Computed values

crystal & symmetry & functional & calculated band gap [eV] \\
\hline
cubic Br3Mg3P & No. 221 & DSH & 2.91 \\
monoclinic Ge2Si2TiW & No. 5 & HSEsol & 0.00 \\